Calculated properties

According to MPB, on r2SCAN with the gap of G0W0 from r2SCAN, tetragonal barium tungstate (gap: G0W0, wavelength: 450, height: 90) has a minimum waveguide pitch (two guides, λ = 450 nm) of 1057 nm.
At the MPB, on r2SCAN with the gap of HSE06 level, WMg2O5 (space group Cmcm) shows a minimum waveguide pitch (two guides, λ = 450 nm) of 735 nm.
According to MPB, on r2SCAN with the gap of HSE06, strontium zinc niobate (space group P-3m1) has a minimum waveguide pitch (two guides, λ = 450 nm) of 715 nm.